Simulation summary

| crystal | case | theory | remark | result |
|---|---|---|---|---|
| short-circuited metal-insulator-metal stack (metal: Mo(110), insulator: wurtzite Al₀.₆₇Sc₀.₃₃N(0001)) | 8 cation planes thick, ordered alloy with zigzag chains of the rarer cation, bcc Mo strained to fit the film, abrupt single-domain model, with Al in place of the metal of the electrode's first plane at its top interface | r2SCAN+rVV10 | not checked against measurements; an electrode reconstructed | up-minus-down polarization difference in n-type SBH, averaged over both electrodes 0.11 eV; excess energy of the P↑ state over the P↓ state 0.07 J m⁻²; top electrode (TE) bias at which neither polarisation direction is energetically favoured (first-order approximation) -0.03 V |
| (001)-oriented polar orthorhombic Hf₀.₅Zr₀.₅O₂ (space group Pca2_1) between short-circuited (110)-oriented molybdenum electrodes | 8 cation planes thick, ordered alloy, bcc Mo strained to fit the film, abrupt single-domain model, polarization counted from cubic fluorite, with V in place of all the outermost cations and 1/2 O added for each outermost cation at its top interface | r2SCAN+rVV10 | not checked against measurements; sensitive to spin | up-minus-down polarization difference in n-type SBH, averaged over both electrodes 0.17 eV |
| shorted Hf₀.₅Zr₀.₅O₂-based FeCAP (Pca21 phase, (111) orientation) with Pt(111) electrodes | 6 cation planes thick, ordered alloy, fcc Pt strained to fit the film, abrupt single-domain model, polarization counted from cubic fluorite, with 1/2 O added for each outermost cation at its top interface | r2SCAN+rVV10 | not checked against measurements; an electrode reconstructed | up-minus-down polarization difference in n-type SBH, averaged over both electrodes 0.31 eV; excess energy of the P↑ state over the P↓ state -0.67 J m⁻²; top electrode (TE) bias at which neither polarisation direction is energetically favoured (first-order approximation) 0.97 V |
| (001)-oriented polar orthorhombic Hf₀.₅Zr₀.₅O₂ (space group Pca2_1) between short-circuited titanium-terminated TiN(111) electrodes | 8 cation planes thick, ordered alloy, rock-salt TiN strained to fit the film, abrupt single-domain model, polarization counted from cubic fluorite, with Ti in place of all the outermost cations at its top interface | PBEsol on r2SCAN+rVV10 geometries | not checked against measurements; sensitive to spin; electrons in the film probably pin an interface's barrier | up-minus-down polarization difference in n-type SBH, averaged over both electrodes -0.06 eV |
| FE PbTiO₃ (tetragonal, P4mm, (001) orientation) between the Ru-terminated faces of two RuAl(001) electrodes shorted together | 16 cation planes thick, ending in TiO2 below and PbO above, CsCl-type RuAl strained to fit the film, abrupt single-domain model | LDA on r2SCAN+rVV10 geometries | not checked against measurements; the electrode is strained by up to 8.0%; carriers spilled into the film in r2SCAN+rVV10, so barriers and fields reflect a pinned band edge, not the interface | up-minus-down polarization difference in n-type SBH, averaged over both electrodes 0.43 eV |
| (111)-oriented polar orthorhombic Hf₀.₅Zr₀.₅O₂ (space group Pca2_1) between short-circuited (0001)-oriented ruthenium electrodes | 6 cation planes thick, ordered alloy, hcp Ru strained to fit the film, abrupt single-domain model, polarization counted from cubic fluorite, with Sc in place of all the outermost cations and 1/2 O removed for each outermost cation at its top interface | PBEsol on r2SCAN+rVV10 geometries | not checked against measurements | up-minus-down polarization difference in n-type SBH, averaged over both electrodes -0.10 eV; excess energy of the P↑ state over the P↓ state -0.08 J m⁻² |